Calculated properties

| crystal | case | theory | remark | result |
|---|---|---|---|---|
| (01-12) surface of α-AlF3 at its pentacoordinate site | ligand transfer F* + HI → I* + HF, which hands I to a top Al atom (originally bonded to 5 F), 1.92 nm^2 surface supercell | HSE06-D3(BJ)//r2SCAN+rVV10 | not checked against measurements | energy of the most strongly bound state found (relative to the separated reactants) -1.14 eV; reaction energy (from the most strongly bound state found to the separated products) 1.50 eV |
| amorphous HfF4 | ligand transfer F* + Al(C2H5)3 → C2H5* + AlF(C2H5)2, which hands C2H5 to a top Hf atom (originally bonded to 6 F), 1.39 nm² cell | HSE06-D3(BJ)//r2SCAN+rVV10 | not checked against measurements; one site of one small amorphous model | energy of the most strongly bound state found (relative to the separated reactants) -1.86 eV; reaction energy (from the most strongly bound state found to the separated products) 2.00 eV |
| GaF3 in the amorphous phase | ligand transfer F* + TiCl4 → Cl* + TiFCl3, which hands Cl to a top Ga atom (originally bonded to 5 F), 1.39 nm^2 surface supercell | rev-vdW-DF2//r2SCAN+rVV10 | not checked against measurements; one site of one small amorphous model | energy of the most strongly bound state found (relative to the separated reactants) -1.91 eV; reaction energy (from the most strongly bound state found to the separated products) 1.32 eV |
| fluorine-passivated wurtzite ZnO(10-10) with 11.9 fluorine atoms per nm² | ligand transfer F* + AlCl(CH3)2 → CH3* + AlFCl(CH3), which hands CH3 to a top Zn atom (originally bonded to 4 F and 1 O), 1.34 nm^2 surface supercell | r2SCAN+rVV10 | not checked against measurements; the surface is metastable, as it has a lower form | energy of the most strongly bound state found (relative to the separated reactants) -2.67 eV; reaction energy (from the most strongly bound state found to the separated products) 2.29 eV |
| fluorine-passivated α-Al2O3(0001) with 10.2 fluorine atoms per nm² | ligand transfer F* + TiCl4 → Cl* + TiFCl3, which hands Cl to a top Al atom (originally bonded to 2 O and 2 F), 1.37 nm^2 surface supercell | RPBE//r2SCAN+rVV10 | not checked against measurements; the starting site has a lower form | energy of the most strongly bound state found (relative to the separated reactants) -0.08 eV; reaction energy (from the most strongly bound state found to the separated products) 0.08 eV |
| ZnF2(110) with one added ZnF2 unit | ligand transfer F* + TiCl4 → Cl* + TiFCl3, which hands Cl to the added Zn atom (originally bonded to 5 F), 1.65 nm^2 surface supercell | HSE06-D3(BJ)//r2SCAN+rVV10 | not checked against measurements | energy of the most strongly bound state found (relative to the separated reactants) -2.01 eV |
| fluorinated m-HfO2(-111), F areal density 18.3 × 10¹⁴ cm⁻² | ligand transfer F* + TiCl4 → Cl* + TiFCl3, which hands Cl to a top Hf atom (originally bonded to 5 F and 3 O; already with 1 Cl in place of as many F), 1.31 nm^2 surface supercell | HSE06-D3(BJ)//r2SCAN+rVV10 | not checked against measurements; the starting surface has a lower form; the surface is metastable, as it has a lower form | energy of the most strongly bound state found (relative to the separated reactants) -1.36 eV |
| HfOF2 in the amorphous phase | ligand transfer F* + Al(CH3)3 → CH3* + AlF(CH3)2, which hands CH3 to a top Hf atom (originally bonded to 6 F), 1.39 nm^2 surface supercell | rev-vdW-DF2//r2SCAN+rVV10 | not checked against measurements; one site of one small amorphous model | energy of the most strongly bound state found (relative to the separated reactants) -1.72 eV; reaction energy (from the most strongly bound state found to the separated products) 1.96 eV |
| (01-12) InF3 | ligand transfer F* + AlCl3 → Cl* + AlFCl2, which hands Cl to a top In atom (originally bonded to 6 F), 1.17 nm^2 surface supercell | rev-vdW-DF2//r2SCAN+rVV10 | not checked against measurements | energy of the most strongly bound state found (relative to the separated reactants) -2.87 eV; reaction energy (from the most strongly bound state found to the separated products) 2.28 eV |
| ScF3(100) at its fivefold site | ligand transfer F* + SiCl3(CH3) → Cl* + SiFCl2(CH3), which hands Cl to a top Sc atom (originally bonded to 5 F), 1.62 nm^2 surface supercell | r2SCAN+rVV10 | not checked against measurements | energy of the most strongly bound state found (relative to the separated reactants) -1.43 eV; reaction energy (from the most strongly bound state found to the separated products) 0.95 eV |
| surface-fluorinated β-Ga2O3(010), 11.6 F nm⁻² | ligand transfer F* + TiCl4 → Cl* + TiFCl3, which hands Cl to a top Ga atom (originally bonded to 3 F and 2 O), 1.37 nm^2 surface supercell | r2SCAN+rVV10 | not checked against measurements; the surface is metastable, as it has a lower form | energy of the most strongly bound state found (relative to the separated reactants) -2.10 eV; reaction energy (from the most strongly bound state found to the separated products) 1.50 eV |
| β-PbF2(111) slab | ligand transfer F* + SiHCl(CH3)2 → Cl* + SiHF(CH3)2, which hands Cl to a top Pb atom (originally bonded to 7 F), 1.35 nm^2 surface supercell | r2SCAN+rVV10 | not checked against measurements | energy of the most strongly bound state found (relative to the separated reactants) -1.47 eV |